At the HSE06 level, Ba3Bi2F12 in P1 shows a computed band gap of 6.77 eV.
According to r2SCAN, Sc₃Rh₅B₂ in No. 127 has a computed band gap of 0.00 eV.
At the HSE06 level, GeSi64 in P-43m shows a computed band gap of 0.00 eV.
According to HSE06, CdSn₂Cl₆ in No. 12 has a computed band gap of 3.73 eV.
At the HSE06 level, Li₃Y₂BiSe₆ in No. 12 shows a computed band gap of 2.90 eV.
At the HSE06 level, Cs₄Ac₃BiS₈ in No. 166 shows a computed band gap of 3.35 eV.
At the r2SCAN level, NaCaAlH₆ in No. 216 shows a computed band gap of 2.74 eV.
At the HSE06 level, K₂NpBr₆ in No. 162 shows a computed band gap of 3.08 eV.
At the HSE06 level, K2ThBr8 in C2/m shows a computed band gap of 3.15 eV.
At the HSE06 level, YAlS₃ in No. 40 shows a computed band gap of 3.28 eV.
At the HSE06 level, Fr₂KYbCl₆ in No. 225 shows a computed band gap of 3.87 eV.
According to HSE06, CsInCl4 in I41/a has a computed band gap of 5.28 eV.